Simulation summary

With r2SCAN+rVV10, we obtain for Hg9Cd9Zn2Te4S16 (space group P2) a V/N of 26.2 A^3/atom.
Calculations on Ac6Zn4O13 (space group Cm, monoclinic) with r2SCAN+U yield a V/N of 14.8 A^3/atom.
Calculations on Ba24HgHf5O36 (space group P-3, trigonal) with r2SCAN0 yield a V/N of 18.1 A^3/atom.
Calculations on NiTiTeO6 (space group P-31c) with r2SCAN+U yield a V/N of 10.9 A^3/atom.